Relaxed structures from a DFT study of Cd on Ga's site at the Sb core of the 30° Shockley partial in GaSb (F-43m)

They can include metastable forms and reference structures, such as a clean host or a free molecule. Learned potentials proposed many of the starting structures, and made any amorphous part.

The defect in the dipole's cell (CdGa287Sb288), relaxed in r2SCAN:
576
Lattice="23.1983 -21.2788 1.0439 21.9976 21.2788 -0.9209 0 0 17.3492" pbc="T T T"
Sb 13.515 10.183 -0.394
Ga 16.04 11.054 -0.254
Ga 31.075 11.065 -0.308
Sb 18.596 6.628 -0.207
Sb 26.127 6.623 -0.167
Ga 21.105 7.504 -0.168
Ga 28.622 7.502 -0.222
Sb 21.081 10.163 -0.181
Sb 28.591 10.154 -0.226
Ga 23.587 11.042 -0.174
Sb 16.069 13.72 -0.222
Ga 26.088 14.585 -0.162
Ga 26.198 3.97 -0.108
Sb 23.589 13.7 -0.134
Ga 18.592 14.596 -0.147
Sb 26.116 17.241 -0.078
Sb 18.659 17.255 -0.055
Ga 23.827 0.429 0.048
Ga 21.18 18.154 -0.027
Ga 16.436 0.421 0.077
Sb 14.024 -0.541 0.188
Ga 14.059 -3.163 0.344
Ga 29.067 -3.094 0.263
Sb 31.693 -7.497 0.43
Sb 34.229 -3.875 0.433
Ga 11.612 -6.822 0.514
Ga 34.212 -6.561 0.532
Sb 11.634 -4.215 0.528
Sb 9.079 -7.584 0.645
Ga 6.604 -3.132 0.779
Ga 36.774 -3.037 0.929
Sb 6.603 -0.456 0.973
Ga 4.182 0.485 1.071
Sb 44.596 -0.457 1.186
Ga 42.121 0.445 1.251
Sb 4.564 3.124 1.307
Sb 36.937 -0.392 1.413
Ga 7.127 3.987 1.367
Sb 7.181 6.651 1.478
Ga 37.319 4.055 1.626
Sb 37.358 6.693 1.664
Ga 9.714 7.517 1.687
Ga 12.256 11.1 1.747
Sb 12.349 3.022 1.788
Sb 34.834 3.219 1.829
Sb 14.803 6.625 1.848
Ga 32.362 7.563 1.802
Sb 32.343 10.201 1.831
Ga 14.851 3.959 1.923
Sb 29.887 6.634 1.937
Ga 17.319 7.508 1.946
Sb 17.306 10.171 1.927
Ga 29.948 3.979 2.006
Sb 22.369 6.623 2.009
Ga 24.871 7.501 2.003
Sb 24.839 10.156 1.991
Ga 19.821 11.048 1.984
Ga 27.338 11.034 1.951
Sb 19.837 13.709 2.025
Sb 27.33 13.685 1.986
Ga 22.347 14.593 2.045
Sb 10.346 -0.69 2.06
Sb 32.523 -0.435 2.13
Sb 19.933 3.087 2.053
Sb 27.462 3.089 2.063
Ga 22.434 3.967 2.071
Sb 22.399 17.252 2.137
Ga 24.904 18.151 2.116
Sb 25.134 -0.453 2.207
Ga 20.109 0.437 2.248
Ga 27.625 0.435 2.165
Ga 22.767 -17.266 2.349
Sb 17.63 -0.451 2.29
Ga 12.736 0.408 2.255
Sb 20.265 -18.168 2.386
Sb 22.838 -14.61 2.432
Ga 25.349 -13.725 2.441
Ga 22.834 -6.641 2.44
Sb 22.773 -3.986 2.368
Ga 17.758 -3.105 2.4
Ga 25.275 -3.106 2.373
Ga 17.853 -13.71 2.498
Sb 17.858 -11.061 2.524
Sb 25.373 -11.066 2.473
Ga 20.356 -10.177 2.476
Ga 27.889 -10.186 2.518
Sb 20.333 -7.524 2.457
Sb 27.881 -7.526 2.492
Sb 15.289 -4.043 2.504
Sb 30.354 -3.976 2.475
Ga 32.864 -3.052 2.529
Ga 15.327 -6.685 2.553
Ga 30.395 -6.636 2.573
Ga 10.341 -3.277 2.64
Sb 32.938 -11.084 2.684
Ga 12.853 -10.225 2.669
Sb 12.84 -7.587 2.702
Sb 35.477 -7.498 2.736
Ga 34.812 0.707 2.665
Ga 7.825 -6.717 2.831
Sb 7.84 -4.076 2.893
Ga 38.009 -6.654 2.979
Ga 8.095 0.444 3.015
Sb 38.065 -3.991 3.072
Ga 40.613 -3.127 3.166
Sb 3.027 -0.459 3.24
Ga 0.561 0.457 3.299
Sb 40.89 -0.472 3.406
Ga 38.422 0.393 3.511
Sb 8.428 3.065 3.526
Sb 38.54 3.084 3.739
Ga 11.005 3.873 3.888
Sb 10.992 6.57 3.877
Ga 36.115 7.557 3.853
Sb 13.514 10.177 3.943
Ga 33.628 4.17 3.989
Sb 33.592 6.777 3.984
Ga 13.511 7.495 3.991
Ga 31.095 11.054 4.025
Sb 16.142 3.081 4.141
Sb 18.592 6.624 4.132
Ga 28.634 7.517 4.112
Sb 28.598 10.167 4.109
Ga 16.036 11.057 4.084
Sb 16.058 13.725 4.12
Sb 23.711 3.087 4.25
Sb 31.21 3.092 4.158
Ga 18.656 3.965 4.204
Ga 26.202 3.97 4.227
Sb 26.14 6.625 4.168
Ga 21.103 7.504 4.169
Sb 21.083 10.163 4.154
Ga 23.59 11.047 4.163
Sb 23.602 13.706 4.2
Ga 18.581 14.594 4.197
Ga 26.107 14.593 4.172
Ga 31.28 0.411 4.309
Sb 18.638 17.254 4.298
Sb 26.157 17.253 4.252
Ga 21.156 18.151 4.319
Sb 21.41 -0.452 4.397
Sb 28.811 -0.452 4.388
Ga 16.291 0.434 4.418
Ga 23.891 0.436 4.373
Sb 23.997 -18.159 4.515
Ga 26.521 -17.259 4.526
Ga 21.516 -3.106 4.531
Sb 13.788 -0.485 4.537
Ga 19.023 -17.274 4.572
Sb 19.088 -14.618 4.647
Sb 26.597 -14.602 4.616
Ga 21.587 -13.725 4.609
Sb 21.604 -11.067 4.641
Ga 24.11 -10.183 4.638
Sb 24.093 -7.527 4.618
Ga 19.084 -6.648 4.631
Ga 26.603 -6.649 4.645
Sb 19.026 -3.995 4.563
Sb 26.547 -3.994 4.564
Ga 14.015 -3.133 4.649
Ga 29.052 -3.096 4.606
Ga 29.122 -13.724 4.678
Sb 29.159 -11.058 4.702
Ga 16.614 -10.195 4.71
Sb 16.596 -7.551 4.703
Sb 14.124 -11.09 4.803
Ga 31.682 -10.17 4.824
Sb 31.697 -7.494 4.768
Sb 34.247 -3.877 4.767
Ga 11.555 -6.66 4.859
Ga 34.219 -6.563 4.866
Sb 11.529 -3.996 4.88
Sb 9.075 -7.577 4.982
Ga 6.67 -3.145 5.108
Ga 36.816 -3.08 5.245
Sb 6.902 -0.477 5.229
Ga 34.899 0.7 5.178
Ga 4.409 0.454 5.349
Sb 44.501 -0.459 5.566
Ga 42.026 0.449 5.645
Sb 4.595 3.113 5.632
Sb 37.183 -0.463 5.696
Ga 7.142 3.98 5.69
Sb 7.192 6.646 5.801
Ga 37.345 4.059 5.922
Sb 37.368 6.695 6
Ga 9.727 7.497 6.009
Sb 34.875 3.197 6.079
Ga 12.255 11.098 6.083
Sb 12.316 3.022 6.164
Sb 14.794 6.614 6.193
Ga 32.356 7.575 6.187
Sb 32.343 10.21 6.19
Ga 14.844 3.944 6.277
Ga 29.939 3.985 6.305
Sb 22.374 6.624 6.343
Sb 29.882 6.64 6.276
Ga 17.315 7.501 6.285
Ga 24.875 7.502 6.334
Sb 17.305 10.165 6.261
Sb 24.841 10.157 6.327
Ga 19.822 11.043 6.32
Ga 27.34 11.033 6.29
Sb 27.328 13.684 6.33
Sb 32.747 -0.377 6.412
Sb 19.946 3.09 6.392
Sb 27.457 3.09 6.404
Ga 22.445 3.969 6.408
Sb 19.843 13.704 6.357
Ga 22.354 14.593 6.376
Ga 24.92 18.157 6.438
Sb 17.651 -0.456 6.548
Ga 20.129 0.439 6.531
Ga 27.584 0.436 6.549
Sb 22.413 17.252 6.462
Sb 25.11 -0.457 6.574
Sb 20.247 -18.165 6.731
Ga 22.755 -17.264 6.693
Sb 22.775 -3.991 6.713
Ga 17.761 -3.11 6.719
Ga 25.274 -3.109 6.715
Ga 12.573 0.414 6.74
Sb 22.83 -14.607 6.774
Ga 17.862 -13.714 6.832
Ga 25.34 -13.715 6.782
Sb 25.372 -11.057 6.811
Ga 20.36 -10.179 6.817
Sb 20.335 -7.526 6.803
Sb 27.889 -7.514 6.828
Ga 22.835 -6.645 6.783
Sb 15.282 -4.019 6.805
Sb 30.376 -3.95 6.806
Sb 17.865 -11.069 6.867
Ga 27.889 -10.175 6.858
Ga 15.328 -6.671 6.865
Ga 30.406 -6.614 6.905
Ga 32.892 -3.013 6.85
Sb 32.943 -11.098 7.013
Ga 12.855 -10.227 6.972
Sb 12.845 -7.588 6.971
Sb 35.471 -7.5 7.077
Ga 7.823 -6.723 7.175
Ga 10.313 -3.261 7.153
Ga 38 -6.651 7.33
Sb 7.821 -4.084 7.267
Sb 38.044 -3.987 7.439
Ga 40.586 -3.116 7.518
Sb 3.105 -0.451 7.492
Ga 7.941 0.478 7.51
Ga 0.631 0.457 7.572
Sb 10.296 -0.666 7.752
Sb 40.762 -0.453 7.805
Sb 8.396 3.093 7.884
Ga 38.276 0.483 7.951
Sb 38.511 3.141 8.091
Sb 10.982 6.583 8.222
Ga 36.112 7.565 8.189
Ga 10.987 3.893 8.259
Ga 33.643 4.009 8.301
Sb 33.628 6.665 8.309
Ga 13.508 7.5 8.332
Sb 13.515 10.18 8.278
Sb 28.594 10.158 8.448
Ga 16.04 11.052 8.419
Ga 31.078 11.069 8.365
Sb 16.168 3.085 8.483
Sb 31.176 3.121 8.485
Ga 18.669 3.979 8.54
Sb 18.602 6.635 8.469
Sb 26.13 6.625 8.507
Ga 21.112 7.51 8.506
Ga 28.625 7.506 8.453
Sb 21.085 10.167 8.493
Ga 23.591 11.047 8.5
Sb 16.069 13.717 8.451
Sb 23.594 13.705 8.54
Ga 18.591 14.594 8.526
Ga 26.095 14.59 8.511
Ga 31.408 0.479 8.557
Sb 23.708 3.085 8.592
Ga 26.201 3.972 8.567
Sb 26.125 17.247 8.593
Sb 18.659 17.254 8.619
Ga 21.18 18.153 8.647
Sb 21.357 -0.452 8.735
Sb 28.916 -0.443 8.69
Ga 16.469 0.445 8.721
Ga 23.841 0.432 8.719
Sb 24.011 -18.159 8.841
Sb 14.025 -0.483 8.784
Ga 19.019 -17.27 8.92
Ga 26.533 -17.262 8.85
Sb 26.603 -14.604 8.942
Sb 19.01 -3.991 8.901
Sb 26.559 -3.984 8.902
Ga 21.502 -3.105 8.866
Ga 29.068 -3.092 8.939
Sb 19.084 -14.614 8.993
Ga 21.585 -13.723 8.952
Ga 29.129 -13.732 9.007
Sb 21.609 -11.066 8.982
Sb 29.159 -11.064 9.034
Ga 16.602 -10.196 9.041
Ga 24.114 -10.18 8.979
Sb 16.577 -7.548 9.029
Sb 24.102 -7.523 8.958
Ga 19.069 -6.645 8.967
Ga 26.612 -6.642 8.982
Ga 14.046 -3.146 8.981
Sb 14.1 -11.066 9.143
Ga 31.68 -10.168 9.148
Sb 31.691 -7.492 9.1
Sb 34.227 -3.874 9.106
Ga 11.617 -6.822 9.186
Ga 34.211 -6.56 9.204
Sb 11.633 -4.209 9.201
Sb 9.083 -7.578 9.32
Ga 6.615 -3.127 9.455
Ga 36.773 -3.037 9.603
Sb 6.662 -0.449 9.627
Ga 4.223 0.481 9.73
Sb 44.595 -0.458 9.862
Ga 42.12 0.445 9.927
Sb 4.57 3.125 9.979
Ga 7.127 3.991 10.05
Sb 36.934 -0.392 10.088
Sb 7.182 6.657 10.147
Ga 37.318 4.055 10.302
Sb 37.358 6.693 10.34
Ga 9.712 7.532 10.34
Ga 12.257 11.105 10.417
Sb 12.358 3.045 10.49
Sb 34.833 3.219 10.504
Sb 14.809 6.635 10.526
Ga 32.363 7.566 10.477
Sb 32.344 10.205 10.505
Ga 14.865 3.972 10.613
Sb 29.888 6.636 10.612
Ga 17.326 7.515 10.623
Sb 17.31 10.177 10.602
Ga 27.342 11.04 10.625
Sb 10.389 -0.666 10.68
Sb 19.941 3.091 10.735
Sb 27.463 3.09 10.739
Ga 22.44 3.971 10.747
Ga 29.948 3.981 10.681
Sb 22.373 6.626 10.684
Ga 24.874 7.505 10.677
Sb 24.843 10.16 10.665
Ga 19.825 11.052 10.658
Sb 19.84 13.712 10.699
Sb 27.335 13.692 10.661
Ga 22.35 14.596 10.718
Sb 32.522 -0.435 10.807
Ga 27.624 0.436 10.843
Sb 22.403 17.254 10.81
Ga 24.91 18.153 10.789
Sb 25.133 -0.452 10.885
Sb 17.641 -0.449 10.94
Ga 12.776 0.43 10.9
Ga 20.117 0.44 10.899
Ga 22.767 -17.266 11.025
Sb 22.773 -3.985 11.045
Ga 25.275 -3.105 11.048
Sb 20.265 -18.168 11.062
Sb 22.838 -14.61 11.109
Ga 25.349 -13.724 11.117
Sb 25.374 -11.066 11.149
Sb 20.334 -7.523 11.134
Ga 22.834 -6.64 11.116
Ga 17.756 -3.104 11.066
Ga 17.853 -13.71 11.175
Sb 17.859 -11.061 11.202
Ga 20.356 -10.176 11.152
Ga 27.889 -10.186 11.194
Sb 27.881 -7.526 11.167
Ga 15.325 -6.675 11.204
Ga 30.395 -6.636 11.247
Sb 15.283 -4.029 11.151
Sb 30.354 -3.976 11.151
Ga 32.864 -3.052 11.204
Sb 32.937 -11.074 11.342
Ga 12.851 -10.213 11.345
Ga 10.349 -3.252 11.314
Ga 34.81 0.707 11.341
Sb 12.837 -7.571 11.382
Sb 35.477 -7.495 11.408
Ga 7.831 -6.708 11.507
Sb 7.85 -4.066 11.569
Ga 38.01 -6.652 11.652
Sb 38.066 -3.99 11.745
Ga 8.133 0.462 11.684
Ga 40.613 -3.127 11.84
Sb 3.05 -0.457 11.9
Ga 0.578 0.456 11.964
Sb 40.888 -0.472 12.08
Ga 38.421 0.393 12.186
Sb 8.442 3.086 12.201
Sb 38.541 3.084 12.414
Sb 10.986 6.627 12.529
Ga 36.114 7.561 12.527
Ga 11.002 3.955 12.563
Sb 13.519 10.193 12.615
Ga 33.628 4.172 12.664
Sb 33.592 6.779 12.658
Ga 13.517 7.516 12.666
Ga 31.097 11.061 12.699
Sb 16.143 3.085 12.827
Sb 31.21 3.092 12.833
Sb 18.596 6.631 12.809
Sb 26.14 6.626 12.843
Ga 21.105 7.508 12.844
Ga 28.635 7.52 12.786
Sb 21.085 10.167 12.829
Sb 28.6 10.171 12.784
Ga 23.592 11.049 12.837
Ga 16.041 11.067 12.758
Sb 16.061 13.733 12.793
Ga 26.108 14.596 12.847
Sb 23.71 3.087 12.927
Ga 18.652 3.971 12.881
Ga 26.201 3.97 12.903
Sb 23.604 13.709 12.875
Ga 18.584 14.599 12.871
Sb 26.159 17.256 12.926
Ga 23.877 0.435 13.047
Ga 31.279 0.411 12.986
Sb 18.641 17.258 12.971
Ga 21.16 18.153 12.992
Sb 13.845 -0.486 13.132
Sb 28.809 -0.453 13.066
Sb 21.391 -0.448 13.07
Ga 16.307 0.429 13.06
Sb 24.001 -18.159 13.187
Ga 19.023 -17.273 13.248
Ga 26.524 -17.26 13.2
Sb 19.018 -3.989 13.238
Sb 26.546 -3.993 13.241
Ga 21.508 -3.102 13.203
Sb 19.089 -14.616 13.324
Sb 26.6 -14.603 13.289
Ga 21.588 -13.724 13.285
Sb 21.604 -11.066 13.318
Ga 24.111 -10.182 13.314
Sb 24.093 -7.526 13.295
Ga 19.078 -6.642 13.303
Ga 26.603 -6.649 13.321
Ga 14.023 -3.113 13.297
Ga 29.052 -3.098 13.282
Ga 29.126 -13.725 13.354
Sb 29.16 -11.059 13.376
Ga 16.61 -10.181 13.381
Sb 16.586 -7.534 13.369
Sb 31.699 -7.495 13.44
Sb 34.248 -3.878 13.441
Sb 14.122 -11.084 13.477
Ga 31.684 -10.172 13.494
Ga 11.551 -6.62 13.537
Ga 34.22 -6.563 13.54
Sb 11.524 -3.948 13.574
Sb 9.079 -7.569 13.658
Ga 6.673 -3.141 13.785
Ga 36.816 -3.08 13.92
Sb 6.92 -0.474 13.9
Ga 34.899 0.701 13.854
Ga 4.423 0.453 14.016
Sb 44.51 -0.457 14.231
Ga 42.032 0.449 14.314
Sb 4.598 3.112 14.305
Sb 37.182 -0.463 14.371
Ga 7.144 3.976 14.372
Sb 7.196 6.644 14.476
Ga 37.345 4.061 14.596
Sb 37.368 6.697 14.672
Ga 9.727 7.508 14.686
Sb 12.285 3.131 14.779
Sb 34.876 3.199 14.754
Ga 12.256 11.102 14.759
Ga 14.807 3.98 14.935
Sb 14.809 6.644 14.865
Ga 32.355 7.577 14.861
Sb 17.313 10.181 14.936
Sb 32.341 10.213 14.864
Ga 29.939 3.986 14.98
Sb 22.37 6.622 15.019
Sb 29.881 6.641 14.951
Ga 17.323 7.522 14.96
Ga 24.871 7.498 15.01
Sb 24.835 10.151 15.002
Ga 27.334 11.026 14.965
Ga 19.828 11.053 14.995
Sb 19.847 13.711 15.032
Sb 27.318 13.674 15.005
Sb 32.748 -0.378 15.087
Sb 19.937 3.088 15.069
Sb 27.456 3.089 15.079
Ga 22.437 3.966 15.084
Ga 22.356 14.597 15.051
Sb 22.414 17.256 15.137
Ga 24.921 18.159 15.113
Sb 17.626 -0.451 15.231
Sb 25.098 -0.456 15.25
Ga 20.106 0.436 15.211
Ga 27.575 0.436 15.224
Sb 20.249 -18.165 15.404
Ga 22.757 -17.264 15.367
Sb 22.832 -14.608 15.448
Sb 22.767 -3.987 15.387
Ga 17.748 -3.103 15.393
Ga 25.268 -3.108 15.389
Cd 12.53 0.442 15.396
Ga 17.86 -13.706 15.506
Ga 25.344 -13.716 15.456
Sb 17.86 -11.058 15.54
Sb 25.375 -11.058 15.486
Ga 20.357 -10.174 15.491
Ga 27.892 -10.177 15.533
Sb 20.329 -7.521 15.477
Sb 27.891 -7.515 15.503
Ga 15.322 -6.654 15.537
Ga 22.83 -6.641 15.457
Sb 15.267 -4.004 15.477
Sb 30.378 -3.954 15.481
Ga 32.893 -3.014 15.526
Ga 12.851 -10.216 15.643
Sb 12.84 -7.577 15.642
Ga 30.409 -6.619 15.581
Sb 32.942 -11.09 15.689
Sb 35.472 -7.497 15.752
Ga 7.81 -6.737 15.85
Sb 7.804 -4.105 15.943
Ga 10.276 -3.238 15.865
Ga 38.002 -6.649 16.005
Sb 38.046 -3.985 16.114
Ga 40.588 -3.115 16.192
Sb 3.108 -0.449 16.162
Ga 7.899 0.449 16.22
Ga 0.632 0.457 16.241
Sb 10.22 -0.681 16.527
Sb 40.767 -0.452 16.476
Ga 38.279 0.483 16.624
Sb 8.388 3.072 16.56
Sb 38.512 3.142 16.765
Ga 10.975 3.917 16.898
Sb 10.973 6.601 16.908
Ga 36.112 7.566 16.861
Ga 33.643 4.009 16.975
Sb 33.627 6.666 16.983
Ga 13.504 7.503 17.004
Sb 16.138 3.067 17.139
Ga 31.407 0.478 17.23
Sb 31.177 3.121 17.159
Ga 18.64 3.967 17.21
Sb 23.704 3.083 17.266
Sb 21.339 -0.45 17.417
Sb 28.915 -0.444 17.362
Sb 24.012 -18.16 17.515
Ga 26.534 -17.263 17.524
Ga 21.494 -3.102 17.542
Ga 19.019 -17.269 17.593
Sb 26.606 -14.606 17.616
Ga 21.585 -13.723 17.625
Sb 24.1 -7.523 17.63
Ga 19.063 -6.641 17.643
Sb 19.001 -3.987 17.575
Sb 26.557 -3.984 17.575
Sb 19.084 -14.611 17.664
Ga 29.134 -13.735 17.682
Sb 21.608 -11.065 17.655
Sb 29.161 -11.066 17.711
Ga 16.597 -10.185 17.716
Ga 24.114 -10.18 17.652
Sb 16.569 -7.535 17.707
Ga 26.611 -6.642 17.655
Sb 14.099 -11.064 17.812
Ga 31.683 -10.175 17.831
